Simulation summary

Compound & System & Method & Remark & Result \\
\hline
a-In$_2$O$_3$ & O atom (neighbours In at 2.08 Å (which has 5 O), In at 2.16 Å (5 O), In at 2.23 Å (5 O), In at 2.24 Å (4 O); 2.61 Å from the defect) at an O vacancy (charge 0; the missing O was bonded to 4 In; nearest metals In at 1.7 Å, In at 2.0 Å, In at 2.3 Å, In at 2.7 Å and In at 3.4 Å) & r2SCAN with a full core hole & such values missed their lab check; a learned potential made the glass & shift in the O K-edge absorption threshold with respect to the same atom without the defect -0.13 eV; O K-edge XAS spectral centroid relative to that of the same atom in the absence of the defect 0.17 eV \\
melt-quenched amorphous InGaZnO$_4$ (quench rate 3 K/ps) & O atom (of a hydroxyl; neighbours Ga at 2.03 Å (which has 5 O), In at 2.26 Å (6 O), Zn at 2.38 Å (5 O); H at 0.968 Å; 0.97 Å from the defect) at interstitial H (charge +1; as a hydroxyl; nearest metals Ga at 2.5 Å, Zn at 2.7 Å, Zn at 2.7 Å, In at 2.8 Å and Zn at 2.8 Å) & r2SCAN with a full core hole & such values missed their lab check; a learned potential made the glass & shift in the O K-edge absorption threshold with respect to the same atom without the defect 1.12 eV; O K-edge XAS spectral centroid relative to that of the same atom in the absence of the defect 0.45 eV \\
amorphous Ga-Zn oxide (Ga:Zn = 2:1) & O atom (of those within 4 Å) whose 1s level changes most at an O vacancy (charge +2) & r2SCAN with half a core hole & such values missed their lab check; a learned potential made the glass; some sites include a lasting rearrangement of the glass & E$_{onset}$(defect) − E$_{onset}$(defect-free) for the O K edge of the same atom, averaged over 34 sites 0.01 eV; shift of the O K-edge absorption threshold with respect to the same atom in the absence of the defect, minimum across 34 sites -1.29 eV; shift in the O K-edge onset energy relative to the same atom in the defect-free structure, highest value among 34 sites 0.71 eV; site-to-site variation in the shift of the oxygen K-edge onset (1σ, 34 sites) 0.43 eV; shift in the O K-edge absorption threshold from that of the same atom with no defect, average of the 14 sites with bonds to 2 gallium and 1 zinc atoms -0.03 eV; shift in the O K-edge absorption threshold from that of the same atom with no defect, average of the 3 sites with bonds to 2 gallium and 2 zinc atoms 0.46 eV \\
amorphous In-Ga oxide (In:Ga = 1:2) & O atom (neighbours Ga at 1.82 Å (which has 4 O), In at 2.11 Å (6 O), In at 2.14 Å (6 O); 3.88 Å from the defect) at an O vacancy (charge 0; the missing O was bonded to 1 In and 2 Ga; nearest metals Ga at 1.6 Å, Ga at 1.8 Å, In at 2.2 Å, Ga at 3.2 Å and Ga at 3.5 Å) & r2SCAN with a full core hole & such values missed their lab check; a learned potential made the glass & shift in the O K-edge absorption threshold with respect to the same atom without the defect -0.44 eV; O K-edge XAS spectral centroid relative to that of the same atom in the absence of the defect -0.18 eV \\
amorphous In-Ga-Zn oxide (In:Ga:Zn = 2:1:1) & O atom (neighbours Zn at 1.91 Å (which has 4 O), Zn at 1.98 Å (4 O), In at 2.20 Å (5 O), In at 2.39 Å (6 O); 2.67 Å from the defect) at an O vacancy (charge +2; the missing O was bonded to 3 In and 1 Zn; nearest metals In at 2.2 Å, In at 2.6 Å, Zn at 2.7 Å, In at 2.7 Å and In at 3.3 Å) & LAK with a full core hole on r2SCAN geometries & such values missed their lab check; a learned potential made the glass; includes a lasting rearrangement of the glass & shift in the O K-edge absorption threshold with respect to the same atom without the defect -0.01 eV; O K-edge XAS spectral centroid relative to that of the same atom in the absence of the defect -0.28 eV \\
amorphous In-Ga-Zn oxide (In:Ga:Zn = 1:3:6) & O atom (neighbours Ga at 1.88 Å (which has 4 O), Zn at 2.06 Å (4 O), Zn at 2.09 Å (4 O), In at 2.17 Å (5 O); 2.38 Å from the defect) at an O vacancy (charge +2; the missing O was bonded to 1 Ga and 3 Zn; nearest metals Zn at 2.2 Å, Ga at 2.3 Å, Zn at 2.5 Å, Zn at 2.6 Å and Ga at 3.1 Å) & LAK with a full core hole on r2SCAN geometries & such values missed their lab check; a learned potential made the glass; includes a lasting rearrangement of the glass & shift in the O K-edge absorption threshold with respect to the same atom without the defect 0.16 eV; O K-edge XAS spectral centroid relative to that of the same atom in the absence of the defect -0.33 eV \\
amorphous mixed oxide of indium, gallium and zinc in the atomic proportions 1:4:1 & O atom (neighbours Ga at 1.91 Å (which has 5 O), Ga at 2.02 Å (4 O), In at 2.32 Å (6 O), In at 2.35 Å (6 O); 1.75 Å from the defect) at an O vacancy (charge +2; the missing O was bonded to 3 Ga; nearest metals Ga at 1.6 Å, Ga at 2.3 Å, Ga at 3.0 Å, Ga at 3.2 Å and Ga at 3.3 Å) & r2SCAN with a full core hole & such values missed their lab check; a learned potential made the glass; includes a lasting rearrangement of the glass & shift in the O K-edge absorption threshold with respect to the same atom without the defect -0.32 eV; O K-edge XAS spectral centroid relative to that of the same atom in the absence of the defect -0.05 eV \\
amorphous mixed oxide of indium, gallium and zinc in the atomic proportions 2:1:3 & O atom (neighbours Zn at 1.94 Å (which has 4 O), Ga at 2.01 Å (5 O), Zn at 2.12 Å (4 O), In at 2.33 Å (6 O); 3.14 Å from the defect) at an O vacancy (charge +2; the missing O was bonded to 2 Ga and 2 Zn; nearest metals Ga at 1.9 Å, Zn at 2.4 Å, Ga at 2.4 Å, Zn at 2.5 Å and Zn at 3.6 Å) & LAK with a full core hole on r2SCAN geometries & such values missed their lab check; a learned potential made the glass; includes a lasting rearrangement of the glass & shift in the O K-edge absorption threshold with respect to the same atom without the defect 0.08 eV; O K-edge XAS spectral centroid relative to that of the same atom in the absence of the defect -0.21 eV \\
amorphous In-Zn oxide (In:Zn = 1:3) & O atom (neighbours Zn at 1.95 Å (which has 4 O), Zn at 2.03 Å (5 O), Zn at 2.11 Å (4 O), In at 2.19 Å (5 O); 1.75 Å from the defect) at an O vacancy (charge +2; the missing O was bonded to 1 In and 2 Zn; nearest metals Zn at 2.2 Å, In at 2.2 Å, Zn at 2.2 Å, Zn at 2.5 Å and Zn at 2.8 Å) & r2SCAN with a full core hole & such values missed their lab check; a learned potential made the glass & shift in the O K-edge absorption threshold with respect to the same atom without the defect 0.02 eV; O K-edge XAS spectral centroid relative to that of the same atom in the absence of the defect -0.56 eV \\
amorphous In-Zn oxide (In:Zn = 2:1) & O atom (neighbours In at 2.08 Å (which has 5 O), In at 2.18 Å (5 O), In at 2.24 Å (6 O), In at 2.53 Å (6 O); 1.98 Å from the defect) at an O vacancy (charge +2; the missing O was bonded to 3 In; nearest metals In at 2.0 Å, In at 2.0 Å, In at 2.2 Å, In at 3.4 Å and In at 3.4 Å) & LAK with a full core hole on r2SCAN geometries & such values missed their lab check; a learned potential made the glass & shift in the O K-edge absorption threshold with respect to the same atom without the defect 0.03 eV; O K-edge XAS spectral centroid relative to that of the same atom in the absence of the defect -0.40 eV \\
amorphous mixed oxide of indium, gallium and zinc in the atomic proportions 2:3:1 & O atom (neighbours Ga at 1.82 Å (which has 3 O), Zn at 1.97 Å (4 O), In at 2.26 Å (6 O); 1.74 Å from the defect) at an O vacancy (charge 0; the missing O was bonded to 1 In, 1 Ga and 1 Zn; nearest metals Ga at 1.4 Å, Zn at 2.0 Å, In at 2.0 Å, In at 3.3 Å and Zn at 3.4 Å) & r2SCAN with half a core hole & such values missed their lab check; a learned potential made the glass & shift in the O K-edge absorption threshold with respect to the same atom without the defect 0.11 eV; O K-edge XAS spectral centroid relative to that of the same atom in the absence of the defect 0.18 eV \\
a-Ga-Zn-O (cation ratio Ga:Zn = 1:1) & O atom (neighbours Ga at 1.83 Å (which has 4 O), Zn at 1.94 Å (4 O), Zn at 2.02 Å (4 O); 3.4 Å from the defect) at an O vacancy (charge 0; the missing O was bonded to 1 Ga and 3 Zn; nearest metals Ga at 1.6 Å, Zn at 1.8 Å, Zn at 2.5 Å, Zn at 2.7 Å and Ga at 3.6 Å) & LAK with a full core hole on r2SCAN geometries & such values missed their lab check; a learned potential made the glass & shift in the O K-edge absorption threshold with respect to the same atom without the defect -0.22 eV; O K-edge XAS spectral centroid relative to that of the same atom in the absence of the defect 0.35 eV \\
a-Ga-Zn-O (cation ratio Ga:Zn = 1:5) & O atom (neighbours Zn at 1.84 Å (which has 3 O), Zn at 1.89 Å (4 O), Zn at 1.94 Å (4 O); 2.89 Å from the defect) at an O vacancy (charge 0; the missing O was bonded to 1 Ga and 2 Zn; nearest metals Ga at 1.6 Å, Zn at 1.7 Å, Zn at 2.4 Å, Zn at 2.8 Å and Zn at 2.8 Å) & r2SCAN with half a core hole & such values missed their lab check; a learned potential made the glass & shift in the O K-edge absorption threshold with respect to the same atom without the defect -0.47 eV; O K-edge XAS spectral centroid relative to that of the same atom in the absence of the defect -0.08 eV \\
a-In-Ga-O (cation ratio In:Ga = 2:1) & O atom (of those within 4 Å) whose 1s level changes most at an O vacancy (charge 0) & r2SCAN with a full core hole & such values missed their lab check; a learned potential made the glass; some sites may ionize in a larger cell; some sites aren't minima in HSE06; some sites include a lasting rearrangement of the glass & E$_{onset}$(defect) − E$_{onset}$(defect-free) for the O K edge of the same atom, averaged over 29 sites -0.20 eV; shift of the O K-edge absorption threshold with respect to the same atom in the absence of the defect, minimum across 29 sites -0.81 eV; shift in the O K-edge onset energy relative to the same atom in the defect-free structure, highest value among 29 sites 0.53 eV; site-to-site variation in the shift of the oxygen K-edge onset (1σ, 29 sites) 0.37 eV; shift in the O K-edge absorption threshold from that of the same atom with no defect, average of the 4 sites with bonds to 2 indium and 1 gallium atoms -0.43 eV; shift in the O K-edge absorption threshold from that of the same atom with no defect, average of the 6 sites with bonds to 2 indium and 2 gallium atoms -0.12 eV \\
a-In-Zn-O (cation ratio In:Zn = 1:5) & O atom (of those within 4 Å) whose 1s level changes most at an O vacancy (charge 0) & r2SCAN with a full core hole & such values missed their lab check; a learned potential made the glass; some sites may ionize in a larger cell; some sites include a lasting rearrangement of the glass & E$_{onset}$(defect) − E$_{onset}$(defect-free) for the O K edge of the same atom, averaged over 24 sites -0.24 eV; shift of the O K-edge absorption threshold with respect to the same atom in the absence of the defect, minimum across 24 sites -0.98 eV; shift in the O K-edge onset energy relative to the same atom in the defect-free structure, highest value among 24 sites 0.48 eV; site-to-site variation in the shift of the oxygen K-edge onset (1σ, 24 sites) 0.32 eV; shift in the O K-edge absorption threshold from that of the same atom with no defect, average of the 9 sites with bonds to 1 indium and 3 zinc atoms -0.25 eV; per-atom defect-induced shift of the O K-edge onset, averaged over the 8 O sites coordinated by 4 Zn -0.13 eV \\
amorphous mixed oxide of indium, gallium and zinc in the atomic proportions 2:2:1 & O atom (of a hydroxyl; neighbours Ga at 1.88 Å (which has 4 O), Ga at 1.96 Å (4 O); H at 0.991 Å; 0.99 Å from the defect) at interstitial H (charge +1; as a hydroxyl; nearest metals Ga at 2.4 Å, Ga at 2.4 Å, In at 2.9 Å, In at 3.1 Å and Ga at 3.1 Å) & LAK with a full core hole on r2SCAN geometries & such values missed their lab check; a learned potential made the glass & shift in the O K-edge absorption threshold with respect to the same atom without the defect 2.24 eV; O K-edge XAS spectral centroid relative to that of the same atom in the absence of the defect 0.96 eV \\
amorphous mixed oxide of indium, gallium and zinc in the atomic proportions 1:2:1 & O atom (neighbours Ga at 1.91 Å (which has 3 O), In at 2.09 Å (6 O), In at 2.10 Å (6 O); 3.18 Å from the defect) at an O vacancy (charge 0; the missing O was bonded to 1 In and 2 Ga; nearest metals Ga at 1.5 Å, Ga at 1.8 Å, In at 2.9 Å, In at 2.9 Å and Zn at 3.2 Å) & r2SCAN with half a core hole & such values missed their lab check; a learned potential made the glass & shift in the O K-edge absorption threshold with respect to the same atom without the defect -0.49 eV; O K-edge XAS spectral centroid relative to that of the same atom in the absence of the defect 0.02 eV \\
amorphous mixed oxide of indium, gallium and zinc in the atomic proportions 1:3:2 & O atom (neighbours Ga at 1.93 Å (which has 5 O), Ga at 1.99 Å (5 O), Ga at 2.03 Å (4 O), In at 2.28 Å (5 O); 2.35 Å from the defect) at an O vacancy (charge 0; the missing O was bonded to 1 In and 2 Ga; nearest metals Ga at 1.6 Å, Ga at 1.8 Å, In at 2.5 Å, Ga at 3.0 Å and Zn at 3.2 Å) & r2SCAN with half a core hole & such values missed their lab check; a learned potential made the glass & shift in the O K-edge absorption threshold with respect to the same atom without the defect -0.80 eV; O K-edge XAS spectral centroid relative to that of the same atom in the absence of the defect -0.63 eV \\
amorphous In-Ga-Zn oxide (In:Ga:Zn = 3:2:1) & O atom (neighbours Ga at 1.87 Å (which has 4 O), Zn at 1.95 Å (4 O), In at 2.07 Å (4 O); 3.2 Å from the defect) at an O vacancy (charge +2; the missing O was bonded to 1 In and 2 Ga; nearest metals In at 1.9 Å, Ga at 2.2 Å, Ga at 2.7 Å, Ga at 3.4 Å and Ga at 3.5 Å) & LAK with a full core hole on r2SCAN geometries & such values missed their lab check; a learned potential made the glass; includes a lasting rearrangement of the glass & shift in the O K-edge absorption threshold with respect to the same atom without the defect 0.83 eV; O K-edge XAS spectral centroid relative to that of the same atom in the absence of the defect -0.40 eV \\
amorphous In-Ga-Zn oxide (In:Ga:Zn = 5:1:6) & hydroxyl's O at interstitial H (charge +1) & r2SCAN with half a core hole & such values missed their lab check; a learned potential made the glass; some sites aren't minima in HSE06; some sites include a lasting rearrangement of the glass & shift in the O K-edge absorption threshold from that of the same atom with no defect, average of the 11 sites with bonds to 2 indium and 1 zinc atoms 2.10 eV; per-atom defect-induced shift of the O K-edge onset, averaged over the 7 O sites coordinated by 3 In 2.13 eV; shift in the O K-edge absorption threshold from that of the same atom with no defect, average of the 8 sites with bonds to 1 indium and 2 zinc atoms 2.11 eV; site-averaged oxygen K-edge X-ray absorption centroid shift (30 sites, each referenced to the same atom without the defect) 1.44 eV; O K-edge XAS center-of-mass shift relative to the same atom with no defect (bottom of the range over 30 sites) 1.08 eV; change in centroid energy of an atom's O K-edge absorption on introducing the defect, highest of 30 sites 2.04 eV \\
amorphous mixed oxide of indium, gallium and zinc in the atomic proportions 2:1:2 & O atom (neighbours Ga at 1.86 Å (which has 5 O), Zn at 1.89 Å (5 O), Zn at 1.90 Å (4 O); 3.94 Å from the defect) at an O vacancy (charge +2; the missing O was bonded to 3 In and 1 Zn; nearest metals Zn at 2.0 Å, In at 2.2 Å, In at 2.6 Å, Zn at 2.8 Å and In at 3.2 Å) & r2SCAN with a full core hole & such values missed their lab check; a learned potential made the glass & shift in the O K-edge absorption threshold with respect to the same atom without the defect 0.32 eV; O K-edge XAS spectral centroid relative to that of the same atom in the absence of the defect 0.48 eV \\
amorphous mixed oxide of indium, gallium and zinc in the atomic proportions 4:1:1 & O atom (neighbours Zn at 1.91 Å (which has 4 O), In at 2.07 Å (5 O), In at 2.15 Å (4 O); 3.46 Å from the defect) at an O vacancy (charge 0; the missing O was bonded to 3 In and 1 Zn; nearest metals In at 1.9 Å, In at 2.2 Å, Zn at 2.5 Å, In at 2.6 Å and Ga at 3.2 Å) & r2SCAN with a full core hole & such values missed their lab check; a learned potential made the glass & shift in the O K-edge absorption threshold with respect to the same atom without the defect -0.82 eV; O K-edge XAS spectral centroid relative to that of the same atom in the absence of the defect 0.31 eV \\
a-In-Ga-O (cation ratio In:Ga = 3:1) & O atom (of a hydroxyl; neighbours Ga at 2.05 Å (which has 5 O), In at 2.20 Å (6 O), In at 2.47 Å (5 O); H at 1.000 Å; 1.0 Å from the defect) at interstitial H (charge +1; as a hydroxyl; nearest metals Ga at 2.4 Å, In at 2.6 Å, In at 2.7 Å, In at 2.9 Å and In at 3.1 Å) & r2SCAN with a full core hole & such values missed their lab check; a learned potential made the glass & shift in the O K-edge absorption threshold with respect to the same atom without the defect 1.57 eV; O K-edge XAS spectral centroid relative to that of the same atom in the absence of the defect 0.71 eV \\
a-In-Ga-O (cation ratio In:Ga = 1:5) & O atom (neighbours Ga at 1.87 Å (which has 4 O), Ga at 1.93 Å (4 O), Ga at 1.95 Å (5 O); 2.26 Å from the defect) at an O vacancy (charge 0; the missing O was bonded to 1 In and 2 Ga; nearest metals Ga at 1.6 Å, Ga at 2.1 Å, In at 2.2 Å, Ga at 3.0 Å and Ga at 3.3 Å) & LAK with a full core hole on r2SCAN geometries & such values missed their lab check; a learned potential made the glass & shift in the O K-edge absorption threshold with respect to the same atom without the defect -0.20 eV; O K-edge XAS spectral centroid relative to that of the same atom in the absence of the defect 0.33 eV \\